First-principles data

Ba4SrNiBi2 in Pbam by GGA-PBEsol -> shear modulus 12 GPa, Young's modulus 31 GPa
Na2TeO4 in Pbcn by r²SCAN -> shear modulus 35 GPa, Young's modulus 90 GPa
HP1-SiS2 by r²SCAN -> shear modulus 8 GPa, Young's modulus 19 GPa
Er16Ru3Rh3Pt42 in R3m by r²SCAN -> shear modulus 85 GPa, Young's modulus 223 GPa
Nb3Ir4Al2Sb3 in P-43m by r2SCAN+rVV10 -> shear modulus 75 GPa, Young's modulus 199 GPa
LiAlSi2N4 in Pmn21 by r²SCAN -> shear modulus 127 GPa, Young's modulus 313 GPa
TmZrGa4 in I-4m2 by r²SCAN -> shear modulus 61 GPa, Young's modulus 148 GPa
ZnAl2GeP4 in I-4 by r²SCAN -> shear modulus 53 GPa, Young's modulus 133 GPa
Ni2RhO4 in Imma by r²SCAN -> shear modulus 52 GPa, Young's modulus 143 GPa
ordered Mg0.5Cd0.5Co4B4 in P21/m by r²SCAN -> shear modulus 108 GPa, Young's modulus 274 GPa
Pt5PbBi in I4/mmm by LDA -> shear modulus 54 GPa, Young's modulus 148 GPa
VO2 in P21/c by r2SCAN+rVV10 -> shear modulus 67 GPa, Young's modulus 176 GPa